First-principles data

The reaction O-H* + O-MoCl4* → (O)2MoCl3* + HCl (later ligand exchange; following O-H* + MoCl5 → O-MoCl4* + HCl; the grafted Mo is bonded to one O of the surface) on hydroxyl-covered α-Al₂O₃(0001) surface bearing 15.3 bridging OH groups nm⁻² (1.37 nm² slab cell) was studied in rev-vdW-DF2//r2SCAN+rVV10 (remark: not checked against measurements; other bonds change too), where its reaction energy (to the separated products) equals 0.49 eV, its reaction energy (to the adsorbed products, before desorption) equals -0.25 eV and its desorption energy of the gaseous product equals 0.74 eV.
Within PBE0-D3(BJ)//ωB97X-D3(BJ), the reactant complex of the gas-phase ligand exchange Al(CH3CH(CH3)O)(CH3)2 + AlH3 → AlH(CH3CH(CH3)O)(CH3) + AlH2(CH3) (total electron spin 0) (remark: not checked against measurements) is found to have an enthalpy at 298 K relative to the separated reactants of -195.6 kJ/mol.